First-principles data

Formula & Space group & Method & Enthalpy of formation [eV atom⁻¹] & experimental value \\
\hline
Na2ZnSn2S6 & Fdd2 & GGA-PBE & -0.72 & - \\
chalcopyrite ZnSnP2 & I-42d & GGA-PBE & -0.21 & formation enthalpy -86.6 kJ/mol \\
Fe3Si & Fm-3m & AM05 & -0.38 & formation enthalpy -93.8 kJ/mol (298 K) \\
vacancy-ordered double perovskite Cs2TeBr6 & Fm-3m & GGA-PBE & -1.11 & - \\
PbCsI2Br & Pnma & optB88-vdW & -1.17 & - \\
GaZrPd2 & Fm-3m & rVV10 & -0.68 & - \\
TmFeO3 & Pnma & GGA-PBE & -2.45 & - \\
Si2ON2 & Cmc21 & GGA-PBEsol & -1.73 & formation enthalpy -1.84 eV/atom (sinoite, 298.15 K) \\